Computed values

We ran PBEsol on the band of the antisymmetric Mo-O stretch of O bonded to two Hf and Mo (mixed with the symmetric Hf-O stretch of O bonded to two Hf and Mo; the lower in wavenumber of 2 such; one mode per cell) at the reacting site after the step O-H* + O-MoO2Cl* → (O)2MoO2* + HCl (earlier: MoO2Cl2 binds at O-H and loses Cl as HCl) on hydroxylated monoclinic HfO2(001), with 7.6 bridging OH per nm² (1.1 nm² cell) (remark: the product may have lower forms) and found that its mean internuclear distance r of the bonds taking part in the stretch is 1.981 Å.

We ran rev-vdW-DF2 on the band of the Si-O stretch of OH bonded to Si (mixed with the bend of OH bonded to Si; motion of the slab's own bonds; the higher in wavenumber of 2 such; 2 modes per cell) at the reacting site before the step O-H* + (O)2MoCl3* → (O)3MoCl2* + HCl (earlier: MoCl5 binds at O-H and loses Cl as HCl, then the grafted group loses Cl as HCl to another O-H) on SiO$_2$ (amorphous, surface OH: 4.1 nm⁻²) (simulation cell of 1.5 nm²) (remark: one small patch, and a learned potential made the glass) and found that its mean internuclear distance r of the bonds taking part in the stretch is 1.643 Å.

When the band of the antisymmetric C-H stretch of CH3 bonded to N (mixed with the antisymmetric C-H stretch of CH3 bonded to C; the higher in wavenumber of 2 such; 2 modes per cell) at the reacting site after the step N-H* + Mo(NtBu)2(NMe2)2 → N-Mo(NtBu)2(NMe2)* + HNMe2 on β-Si$_3$N$_4$(0001) with 6.0 NH$_2$/nm² and 6.0 NH/nm² (simulation cell of 1.5 nm²) is calculated with PBEsol (remark: the product may have lower forms), the mean internuclear distance r of the bonds taking part in the stretch is 1.103 Å.